DFT results

Q: What does r²SCAN give for a neutral Ir vacancy in K2CuIrH6 [P-3m1] (60-atom cell)?
A: The total spin moment per cell is 1 Bohr magnetons and the maximum local spin moment is 0.187 Bohr magnetons.

Task: estimate the PET-OMat-S (machine-learned potential) result for tetragonal Yb4Ni8Sn3Pb [P4/mmm, no. 123].
Answer: ΔE_f -0.31 eV per atom

Task: estimate the LDA result for orthorhombic Cs2AgCuO4 [Amm2, no. 38] (remark: doubtful).
Answer: hole effective mass m_h* harmonically averaged over directions 2.104 m_0

Task: estimate the GGA-PBEsol result for the (110) surface of Mn2FeGa [F-43m] (8.0 Å film) (remark: doubtful: the cells may be in different spin or electronic states, so their differences needn't come from the stated change).
Answer: maximum local spin moment 3.035 Bohr magnetons